1. GeSe in Pnma, No. 62, neutral vacant Ge site, in-plane strain: +2% biaxial, plane: (100), cell size: 32 atoms, μ_Se at the Se-rich limit: LDA (remark: doubtful: it includes the strain energy of another functional's geometry) formation enthalpy 1.5 eV
2. Zr2CSe in R-3m, neutral Se-on-C antisite, 28-atom cell, from the pure elements: PBEsol formation enthalpy 1.1 eV
3. Al₄PAs₂Sb in Pm, No. 6, neutral vacant As site (site 2 of 2), supercell size: 32 atoms, reference: pure elements: PET-OMat-S (machine-learned potential) formation enthalpy 3.0 eV
4. HfZrN₂ in I4₁/amd, No. 141, neutral vacant Zr site, supercell size: 32 atoms, reference: pure elements: PBEsol formation enthalpy 3.0 eV
5. WTaS₃Se in P3m1, No. 156, neutral native Ta interstitial, supercell size: 24 atoms, reference: pure elements: r²SCAN+D3(BJ) formation enthalpy -0.8 eV
6. PbCdTe₂ in R3̄m, No. 166, neutral native Pb interstitial, supercell size: 28 atoms, reference: pure elements: r2SCAN formation enthalpy 1.6 eV
7. HfTi₃O₈ in C222, No. 21, neutral vacant Ti site (site 2 of 2), supercell size: 36 atoms, reference: pure elements: WC (remark: doubtful: it includes the strain energy of another functional's geometry) formation enthalpy 15.6 eV
8. SiO2 in C2, neutral Si interstitial, 24-atom cell, O-rich: PBEsol (remark: doubtful) formation enthalpy 11.8 eV
9. HfO₂ in Pca2₁, No. 29, neutral vacant O site (4-fold site), hafnium-rich, 24 atoms/cell: PBEsol formation enthalpy 0.9 eV
10. Sc₂AlGaN₄ in P4/mmm, No. 123, neutral Al on the Sc site, supercell size: 32 atoms, reference: pure elements: PBE formation enthalpy 1.2 eV
11. HfNbSnS₆ in P3m1, No. 156, neutral vacant Hf site, supercell size: 36 atoms, reference: pure elements: PBE+D3(BJ) formation enthalpy 8.9 eV
12. Si₆GeC₅ in P31m, No. 157, neutral vacant Si site (site 1 of 3), supercell size: 36 atoms, reference: pure elements: PBE formation enthalpy 2.6 eV
13. orthorhombic OsB₂, neutral vacant B site, boron-rich, 24 atoms/cell: LDA (remark: doubtful: it includes the strain energy of another functional's geometry) formation enthalpy 1.3 eV
14. Zr₂Al in I4/mcm, No. 140, neutral C interstitial, in-plane strain: -0.8% biaxial, plane: (001), cell size: 24 atoms, μ_Zr at the Zr-rich limit: PET-OMAD-S (machine-learned potential) formation enthalpy -0.5 eV
15. cubic SnTe, neutral F interstitial, tellurium-rich, 32 atoms/cell: PBEsol (remark: doubtful) formation enthalpy -2.6 eV
16. ReO3-type WO₃, neutral H interstitial, oxygen-rich, 32 atoms/cell: revPBE (remark: doubtful: it includes the strain energy of another functional's geometry) formation enthalpy 2.5 eV
17. W₃Mo₂Si₁₀ in C2/m, No. 12, neutral vacant Si site (next to 1 Mo, 5 Si and 4 W), supercell size: 30 atoms, reference: pure elements: r2SCAN formation enthalpy 2.9 eV
18. body-centered cubic Ta, neutral H interstitial, supercell size: 32 atoms, reference: pure elements: PET-OMat-S (machine-learned potential) formation enthalpy -0.3 eV
19. YSc₂N₃ in P3̄m1, No. 164, neutral Y on the Sc site, supercell size: 24 atoms, reference: pure elements: PBEsol formation enthalpy 0.7 eV
20. Ge3Si7 in Imm2, neutral Ge vacancy (site 1 of 2), 30-atom cell, Si-rich: PBE+rVV10L (remark: doubtful: it includes the strain energy of another functional's geometry) formation enthalpy 3.2 eV
21. IrWO₅ in Amm2, No. 38, neutral Ir on the W site, supercell size: 28 atoms, reference: pure elements: LDA (remark: doubtful: it includes the strain energy of another functional's geometry) formation enthalpy 5.6 eV
22. B2 SiRu, neutral vacant Ru site, ruthenium-rich, 32 atoms/cell: PBE (remark: doubtful: it includes the strain energy of another functional's geometry) formation enthalpy 1.9 eV
23. ZrMoTe₄ in P2₁/m, No. 11, neutral vacant Zr site, supercell size: 24 atoms, reference: pure elements: LDA (remark: doubtful: it includes the strain energy of another functional's geometry) formation enthalpy 4.5 eV
24. Sb₂Se₂Te in R3m, No. 160, neutral Sb on the Se site (6-fold site), +3% biaxial (0001) strain, 35-atom supercell, elemental reference states: MACE-MPA-0+D3(BJ) (machine-learned potential) formation enthalpy 1.0 eV